When an H atom (neighbours In at 1.85 Å (which has 4 O), Ga at 1.93 Å (4 O); nearest O at 2.53 and 2.58 Å) at an O vacancy holding one H (charge -1; as H on metal; the missing O was bonded to 2 In and 1 Ga; nearest metals Ga at 1.6 Å, In at 2.1 Å, In at 2.7 Å, Ga at 3.5 Å and Ga at 3.6 Å) in a-InGaZnO4 (cooling rate 270 K/ps) is calculated with HSE06 on r2SCAN geometries (remark: such values missed their lab check, which had only other elements; a learned potential made the glass; it may ionize in a larger cell; metals trap two of the electrons, and in HSE06 such forms are almost never as stable as charge +1), the ²H quadrupolar coupling constant (C_Q) is 0.052 MHz and the quadrupolar asymmetry parameter η_Q is 0.27.